1. Ta2W3MoN6 (space group Amm2), +3% uniaxial strain along [010]: PBE unit-cell edge length a 5.738 angstrom, cell parameter along the b axis 2.988 angstrom, unit-cell parameter c 14.99 angstrom, density 14.12 g cm⁻³, mean nearest-neighbour distance 2.198 angstrom, shortest center-to-vertex distance in the N coordination polyhedron 2.175 angstrom
2. TaNbAsP (space group Pc): PBE unit-cell edge length a 4.824 angstrom, cell parameter along the b axis 4.816 angstrom, unit-cell parameter c 6.264 angstrom, density 9.386 g cm⁻³, mean nearest-neighbour distance 2.565 angstrom, lattice angle β of the conventional cell 112.6 °
3. CdZnSeTe (space group Pmm2), -2.4% biaxial strain in the (100) plane: PBE unit-cell edge length a 4.432 angstrom, cell parameter along the b axis 4.282 angstrom, unit-cell parameter c 6.069 angstrom, density 5.542 g cm⁻³, mean nearest-neighbour distance 2.593 angstrom, shortest center-to-vertex distance in the Zn coordination polyhedron 2.542 angstrom
4. InCu7O4 (space group C2/m): PBE unit-cell edge length a 6.435 angstrom, cell parameter along the b axis 6.066 angstrom, unit-cell parameter c 9.217 angstrom, density 5.832 g cm⁻³, mean nearest-neighbour distance 1.912 angstrom, lattice angle β of the conventional cell 99.22 °